Simulation summary

α′-calcium tetrahydroborate by r²SCAN → r2SCAN gap without the coupling 5.64 eV
monoclinic niobium sulfide (Nb₅S₈) (C2/m) by r²SCAN+rVV10 → computed band gap 0.00 eV
tetragonal lanthanum palladium gold germanide (La₂Pd₃AuGe₄) (P-4m2) by r²SCAN → states at the Fermi level 0.42 per eV per atom
monoclinic BaVAs₂O₈ (P2₁/c) by r²SCAN+U → bulk over shear modulus 1.97, longitudinal sound speed 4.24 km/s, transverse sound speed 2.33 km/s, mean sound speed 2.60 km/s, Debye temperature 320 K, minimum lattice thermal conductivity 0.84 W/(m K)
trigonal cesium silver cobalt chloride (Cs₃AgCo₂Cl₈) (P-3m1) by r²SCAN+U+rVV10 → electron density of states mass 4.7 m_e, effective density of conduction states at 300 K 2.5e+20 per cm³, distance to the next conduction band of its spin 0.09 eV, hole mass 3.5 m_e, hole density of states mass 5.4 m_e, effective density of valence states at 300 K 3.2e+20 per cm³
monoclinic chromium vanadium oxide (CrV₂O₅) (Cc) by r²SCAN+U → hole mass (along b) 6.0 m_e, hole mass (at 2° from a) 7.3 m_e, hole mass (at 2° from the normal to the ab plane) 12 m_e
monoclinic C₄H₅N₅O₂ (P2₁/c) by r²SCAN+rVV10 → electrons per atom (filled shells, C 2p) 2.5, band centre from the valence band top (filled shells, C 2p) -5.32 eV, electrons per atom (filled shells, H 1s) 0.4, band centre from the valence band top (filled shells, H 1s) -6.92 eV, electrons per atom (filled shells, O 2p) 4.9, band centre from the valence band top (filled shells, O 2p) -2.74 eV
ScPd6Al (P4/mmm) by r²SCAN → reflectance (450 nm) 63 %, reflectance (550 nm) 60 %, reflectance (633 nm) 56 %, reflectance (650 nm) 55 %